Q: What does HSE06 ΔSCF on r2SCAN+rVV10 geometries give for a surface Zn atom (bonded to 3 O, and to F of the adsorbate; level with the adsorbate-free surface's top heavy atom) beside intact adsorbed MoF6 on clean wurtzite ZnO(10-10) (surface coverage 0.75 nm⁻²) (remark: its lab check passed, but had no case like this; its calibration, in a metal, may not carry over; at best metastable, as a reacted form is lower; a bond of the surface opens)?
A: The Zn 2p3/2 core ionization energy (relative to the vacuum level of the surface with no adsorbate, calibrated using one experimental peak) is 1027.01 eV.

Task: estimate the HSE06 ΔSCF on r2SCAN+rVV10 geometries result for a surface Zn atom (bonded to 4 O; 2.6 Å below the adsorbate-free surface's top heavy atom) beside the adsorbed product of the step O-Si(OEt)3* + H2O → O-Si(OH)(OEt)2* + EtOH (earlier: Si(OEt)4 binds at O-H and loses OEt as EtOH) on OH-terminated amorphous InGaZnO4 (6.9 OH nm⁻²) (surface coverage 0.86 nm⁻²) (remark: its lab check passed, but had no case like this; one small patch, and a learned potential made the glass; the surface is metastable, as it has a lower form; its calibration, in a metal, may not carry over; the product may have lower forms).
Answer: Zn 2p3/2 core ionization energy (relative to the vacuum level of the surface with no adsorbate, calibrated using one experimental peak) 1026.07 eV